MgV2O5 [Cmcm] by r2SCAN+rVV10 -> largest atom-resolved magnetic moment 0.69 Bohr magnetons, μ_0M 0.00 T, lowest energy among non-FM spin configurations, referenced to FM -5 meV per magnetic atom
NbMo2O6 [P4_2nm] by r2SCAN+U -> largest atom-resolved magnetic moment 1.68 Bohr magnetons, μ_0M 0.00 T
BaEuZr2O6 [P4/mmm] by DFT-HSE06 (remark: the magnetic order is undecided) -> largest atom-resolved magnetic moment 6.90 Bohr magnetons, μ_0M 0.56 T, lowest energy among non-FM spin configurations, referenced to FM 0.0 meV per magnetic atom
Zr3AlO [Pm-3m] by r2SCAN+rVV10 (remark: the magnetic order is undecided) -> largest atom-resolved magnetic moment 0.09 Bohr magnetons, μ_0M 0.10 T, abs((N_↑ − N_↓)/(N_↑ + N_↓)) at E_F 4 %, lowest energy among non-FM spin configurations, referenced to FM 1 meV per magnetic atom
MnAsSe4 [C2/m] by r2SCAN+rVV10 -> largest atom-resolved magnetic moment 3.05 Bohr magnetons, μ_0M 0.21 T, abs((N_↑ − N_↓)/(N_↑ + N_↓)) at E_F 28 %, lowest energy among non-FM spin configurations, referenced to FM 5 meV per magnetic atom
Ni7AlS16 [R-3] by DFT-r2SCAN (remark: the magnetic order is undecided) -> largest atom-resolved magnetic moment 1.31 Bohr magnetons, μ_0M 0.06 T, lowest energy among non-FM spin configurations, referenced to FM -65 meV per magnetic atom
Sc3Co2Si3 [Cmcm] by DFT-r2SCAN (remark: the magnetic order is undecided) -> largest atom-resolved magnetic moment 0.87 Bohr magnetons, μ_0M 0.00 T, abs((N_↑ − N_↓)/(N_↑ + N_↓)) at E_F 0.00 %, lowest energy among non-FM spin configurations, referenced to FM -4 meV per magnetic atom
U2Os3Al [R-3m] by DFT-r2SCAN (remark: the magnetic order is undecided) -> largest atom-resolved magnetic moment 1.45 Bohr magnetons, μ_0M 0.00 T, abs((N_↑ − N_↓)/(N_↑ + N_↓)) at E_F 0.00 %, lowest energy among non-FM spin configurations, referenced to FM -1 meV per magnetic atom
RhRuS4 [P2_1/c] by DFT-r2SCAN -> largest atom-resolved magnetic moment 0.41 Bohr magnetons, μ_0M 0.00 T, abs((N_↑ − N_↓)/(N_↑ + N_↓)) at E_F 0.00 %, lowest energy among non-FM spin configurations, referenced to FM -4 meV per magnetic atom
Ca16GeMo15O48 [P-1] by r2SCAN+U -> largest atom-resolved magnetic moment 1.12 Bohr magnetons, μ_0M 0.02 T
NbV3O8 [Cmmm] by r2SCAN+U -> largest atom-resolved magnetic moment 1.43 Bohr magnetons, μ_0M 0.37 T, lowest energy among non-FM spin configurations, referenced to FM 3 meV per magnetic atom
Cs2MnF5 [P4/mmm] by r2SCAN+U -> largest atom-resolved magnetic moment 3.29 Bohr magnetons, μ_0M 0.00 T, lowest energy among non-FM spin configurations, referenced to FM -38 meV per magnetic atom
half-Heusler GdNiBi by DFT-PBEsol -> largest atom-resolved magnetic moment 6.93 Bohr magnetons, μ_0M 0.00 T, lowest energy among non-FM spin configurations, referenced to FM -5 meV per magnetic atom
NbCoRu [I4mm] by DFT-r2SCAN -> largest atom-resolved magnetic moment 1.81 Bohr magnetons, μ_0M 0.50 T, abs((N_↑ − N_↓)/(N_↑ + N_↓)) at E_F 73 %, lowest energy among non-FM spin configurations, referenced to FM 10 meV per magnetic atom
FeSiB [C2/m] by DFT-r2SCAN -> largest atom-resolved magnetic moment 1.08 Bohr magnetons, μ_0M 0.00 T, abs((N_↑ − N_↓)/(N_↑ + N_↓)) at E_F 0.00 %, lowest energy among non-FM spin configurations, referenced to FM -43 meV per magnetic atom
Ag8Hg3RhSn4Se16 [Cm] by DFT-r2SCAN -> largest atom-resolved magnetic moment 1.49 Bohr magnetons, μ_0M 0.00 T, abs((N_↑ − N_↓)/(N_↑ + N_↓)) at E_F 0.00 %, lowest energy among non-FM spin configurations, referenced to FM -21 meV per magnetic atom